Calculated properties

SnSiO4 in Pc, neutral O vacancy (site 2 of 4), 24-atom cell / mBJ / theoretical largest energy gap near the Fermi level: 5.106 eV / theoretical ε(lowest unoccupied) − ε(highest occupied): 5.106 eV
ZrAs2 (zirconium diarsenide) in Pnma, (001) slab, 18.0 Å film / PBEsol / γ_surf: 1.49 J/m2
ordered Hf0.5Zr0.5O2(010) slab in Pmmn, 7.2 Å film / PBEsol (remark: doubtful: it includes the strain energy of another functional's geometry) / γ_surf: 1.11 J/m2
Li3GaAl2O6(100) slab in C2/m, 4.3 Å film / PBE0@PBE / CBM depth below vacuum: 1.58 eV
HfSi (hafnium monosilicide) in P6_3/mmc / PBE / lattice parameter a: 3.743 Å / cell length c: 6.656 Å / theoretical density: 8.494 g/cc / ⟨dNN⟩: 2.728 Å / closest atom–atom distance: 2.728 Å; vs measured: HfSi (FeB type, Pnma): density 10.27 g/cm³
Ru2PtNi in P4mm, (110) surface, 9.5 Å film / PBE / electron work function: 5.03 eV
Cd2InGa3S8 in C2 / LDA / mh* (harmonic average over directions): 0.516 m_e
CrTe in Fm-3m, (001) surface, 14.3 Å film / r2SCAN+rVV10 / theoretical band gap: 0.00 eV; vs measured: bulk CrTe (B8_1 (NiAs type), P63/mmc): band gap 0 eV (metallic, no gap)
fcc thorium / r2SCAN / bulk elastic modulus: 55 GPa; vs measured: bulk modulus 54.3 GPa (298 K)
W2Re(001) slab in Fmmm, 13.2 Å film / PBEsol (remark: doubtful: it includes the strain energy of another functional's geometry) / γ_surf: 3.68 J/m2
MgSnO2 in P21/m, neutral Mg vacancy (4-fold site), 32-atom cell, from the pure elements / SevenNet-0 (machine-learned potential) (remark: doubtful: it includes the strain energy of another functional's geometry) / E_form: 3.91 eV
In2GaP3 in P3m1, Ge replacing In (Ge_{In}) (site 2 of 2), 1 in 8 / PBE / lattice parameter a: 4.106 Å / cell length c: 10.00 Å / average distance from the dopant site to its 4 nearest neighbors: 2.430 Å / relative change in volume per atom: -0.684 %